{"formula": "alpha-tellurium dioxide", "case": "Li_{Te}", "xc": "G0W0@r²SCAN + r²SCAN relaxation energies", "remark": "the host's gap may be too narrow; the carriers probably lie mostly on the host's atoms; not converged with the cell's size; not checked against measurements", "(-/3-) defect level above the top of the valence band [eV]": 1.65}
{"formula": "beta-gallium oxide", "case": "Ti_{Ga}, Ga site type: 6 × O at mean 2.00 Å, spin polarization 0 μB at q = +1 and 1 μB at q = 0", "xc": "HSE06", "(+/0) defect level above the top of the valence band [eV]": 3.51, "(+/0) defect level below the bottom of the conduction band [eV]": 0.69}
{"formula": "Al4Sb3As", "sg": "P-43m", "case": "Ba on Al's site, an ordered alloy", "xc": "DD-RSH-CAM", "remark": "spin-orbit coupling matters here, and is left out; this method missed its lab check", "(0/-) defect level above the top of the valence band [eV]": 0.59, "(0/-) defect level below the bottom of the conduction band [eV]": 0.88}
{"formula": "ordered Mg0.5Zn0.5Se", "sg": "P-4m2", "case": "P_{i}, chemically ordered alloy", "xc": "HSE06", "remark": "a lower state may be missing; a charge may not be stable; the host's gap may be too narrow; this method missed its lab check", "(+/0) defect level above the top of the valence band [eV]": 1.54, "(+/0) defect level below the bottom of the conduction band [eV]": 1.40, "(0/-) defect level above the top of the valence band [eV]": 1.69, "(0/-) defect level below the bottom of the conduction band [eV]": 1.25}
{"formula": "zincblende zinc sulfide", "sg": "F-43m", "case": "Ta_{Zn}", "xc": "r²SCAN with HSE06 band edges", "remark": "spin-orbit coupling matters here, and is left out; less sure for a partly filled d or f shell; an unsure finite-size correction; the host's gap may be too narrow", "(3+/2+) defect level above the top of the valence band [eV]": 0.74, "(3+/2+) defect level below the bottom of the conduction band [eV]": 2.64}
{"formula": "hafnon (hafnium silicate)", "case": "nearest-neighbor V_{O}–Si_{Hf} pair, most stable geometry for each charge state", "xc": "DD-r²SCAN", "remark": "its two charges lie on unlike sites or axes; not checked against measurements", "(2+/0) defect level above the top of the valence band [eV]": 4.54, "rate of change with pressure of ET − EV for the (+2/0) level [meV/GPa]": 6, "pressure derivative of the (+2/0) level depth below the conduction-band minimum [meV/GPa]": 18}
{"formula": "rutile (titanium dioxide)", "case": "Tc_{Ti}, spin magnetic moments of 3 and 4 μB in charge states -2 and -3, respectively", "xc": "HISS", "remark": "depends on the cell's size; this method missed its lab check", "(2-/3-) defect level above the top of the valence band [eV]": 3.32, "(2-/3-) defect level below the bottom of the conduction band [eV]": 0.83}
{"formula": "rhombohedral YOF", "sg": "R-3m", "case": "As on F's site", "xc": "HSE06", "remark": "an unsure finite-size correction; the host's gap may be too narrow", "(6+/4+) defect level above the top of the valence band [eV]": 1.70, "(6+/4+) defect level below the bottom of the conduction band [eV]": 4.94}